Computed values

We ran r²SCAN on Co on Nb's site in NbN (P-6m2) and found that its q<sub>Bader</sub>(Co) is 0.56 e, its local magnetic moment on Co is 1.58 Bohr magnetons, its relaxation volume is -3.1 Å³, its d<sub>min</sub>(Co-N) is 2.20 Å and its d<sub>min</sub>(Co-Nb) is 2.74 Å.
When a free-standing (001) film of 6 cation layers cut from tetragonal (P42/nmc) HfO2 (indexed on a 3.6 × 3.6 × 5.2 Å cell, in-plane lattice relaxed, with areas as cut, bare) is calculated with r²SCAN+rVV10 (remark: not checked against measurements; the film left that phase as it relaxed, and what it became depends on the search), the average bond length in cation layer 1 from the surface (averaged over both surfaces) is 2.063 Å, the average bond length in cation layer 2 from the surface (averaged over both surfaces) is 2.112 Å and the average bond length in cation layer 3 from the surface (averaged over both surfaces) is 2.125 Å.
We ran rev-vdW-DF2 on the reaction Ti(NH3)I2* → Ti(NH3)I* + I* on N/Ti-terminated TiN(100) (remark: this method missed its lab check; the top lies below the separated reactants or products) and found that its E<sub>a</sub> from the adsorbed reactant is 0.63 eV.
We ran r²SCAN+rVV10//rev-vdW-DF2 on the CH<sub>3</sub>N(C)CH<sub>2</sub>/Mo(110) adsorption system (remark: the same calculation in rev-vdW-DF2 missed its lab check) and found that its reaction energy to form it from the gases CH<sub>4</sub>, NH<sub>3</sub> and H<sub>2</sub> is 2.59 eV.
We ran binary-encounter-Bethe (BEB) theory on Hartree-Fock orbitals with an ωB97M-V threshold on gaseous Mn(MeCp)(CO)3 (name: tricarbonyl(methylcyclopentadienyl)manganese) (remark: not checked against measurements; its ionization threshold is unsure; Hartree-Fock's electronic state may differ from DFT's) and found that its electron-impact TICS at 8 eV is 0.0962 Å², its electron-impact TICS at 10 eV is 0.833 Å², its electron-impact TICS at 12 eV is 1.67 Å², its electron-impact TICS at 15 eV is 3.05 Å², its electron-impact TICS at 20 eV is 6.86 Å² and its electron-impact TICS at 30 eV is 14.2 Å².
We ran r²SCAN on interstitial fluorine near the interface between amorphous HfO<sub>2</sub> and the underlying amorphous InGa<sub>3</sub>Zn<sub>2</sub>O<sub>8</sub> (in HfO<sub>2</sub> (amorphous), d = 0.1 Å from interface 1, bonded neighbours 1 Hf + 1 Zn and 2 Hf + 1 Zn in charge states +1 and -1, respectively) (remark: one site in one model; shallow levels aren't counted) and found that its only stable charge state within the gap of amorphous InGa<sub>3</sub>Zn<sub>2</sub>O<sub>8</sub> is -1 e.
We ran rev-vdW-DF2 on CH<sub>3</sub>CH<sub>2</sub>CHC on Co/Si-terminated CoSi(100) and found that its shortest adsorbate-to-substrate C–Si bond distance is 1.81 Å, its shortest adsorbate-to-substrate C–Co bond distance is 1.95 Å and its longest intra-adsorbate C-C bond length is 1.53 Å.
We ran BEEF-vdW on rev-vdW-DF2 geometries on an ordered monolayer of the amine C18H39N (R-NH2 → RNH2*, R = octadecyl) on bare (100)-oriented copper surface (remark: this kind of calculation missed its lab check; at one density or more, not every molecule is bonded to the surface) and found that its grafting density σ with minimum energy per molecule (σ = 3.94, 4.51 or 5.26) is 4.51 molecules/nm².